DFT results

| compound | space group | theory | result |
|---|---|---|---|
| Ru5Si3 | P63/mcm | r2SCAN meta-GGA | elastic tensor component C11 468 GPa; elastic tensor component C12 185 GPa; elastic tensor component C13 150 GPa; elastic tensor component C33 398 GPa; elastic tensor component C44 83.0 GPa |
| rhombohedral Cd₂KAtO₆ | R3 | r2SCAN meta-GGA | m*_DOS (electrons) 0.37 m0; effective conduction band density of states (300 K) 5.7e+18 cm^-3; gap to the next-higher conduction band 3.65 eV; hole effective mass 15 m0; m_h* (DOS) 19 m0; effective DOS N_v (T = 300 K) 2e+21 cm^-3 |
| tetragonal LaAcAs₂O₈ | I-4m2 | r2SCAN meta-GGA | electric field gradient V_zz at La -7.51 ×10²¹ V/m²; η_Q(La) 0.00; magnitude of e²qQ/h at the La site 37.4 MHz; highest NQR transition frequency for La 8.02 MHz; electric field gradient V_zz at Ac -11.3 ×10²¹ V/m²; η_Q(Ac) 0.00 |
| triclinic C₁₀H₁₆N₆S | P-1 | HSE06 hybrid DFT | computed bandgap 3.77 eV |